Computed values

* the reaction CH3CH2OH* → CH3CH2O* + H* on Ru(0001) precovered with 1.3 dmpd per nm², 1.59 nm² cell, dmpd: 2,4-dimethylpentadienyl: r2SCAN+rVV10//rev-vdW-DF2 (remark: the same calculation in rev-vdW-DF2 missed its lab check on clean surfaces' barriers) forward activation barrier from the adsorbed reactant 0.64 eV, reverse Ea relative to isolated adsorbed products 1.38 eV
* the reaction Ru(Me-amd)2(CO)2* → Ru(Me-amd)(CO)2* + Me-amd* on Al/Ru-terminated RuAl(110), Me-amd: N,N'-dimethylacetamidinate: rev-vdW-DF2 (remark: this method missed its lab check) forward activation barrier from the adsorbed reactant 0.56 eV, apparent activation barrier, referenced to the gas-phase reactant -3.74 eV